At the HSE06 on r2SCAN geometries level, an O atom (bonded to 1 In, 1 Ga and 1 Zn; 2.66 Å from the defect) at an O vacancy holding one H (charge -1; as H on metal; the missing O was bonded to 2 In and 1 Ga; nearest metals Ga at 1.9 Å, In at 2.0 Å, In at 2.2 Å, Zn at 3.3 Å and Zn at 3.4 Å) in amorphous InGaZnO4 of low density (4.75 g/cm³) (remark: such values missed their lab check; a learned potential made the glass; the structure isn't a minimum in HSE06; metals trap two of the electrons, and in HSE06 such forms are almost never as stable as charge +1) shows a ¹⁷O C_Q of 5.64 MHz.